{"formula": "Pd-doped Σ13 (431)[-111] symmetric tilt grain boundary in fcc Cu", "case": "areal solute density 1/0.98 nm⁻²", "xc": "RPBE", "remark": "only its sign in r2SCAN was checked against measurements", "Rice-Wang change in work of separation per solute atom, solute left in its as-cleaved position (negative if embrittling) [eV]": 0.19}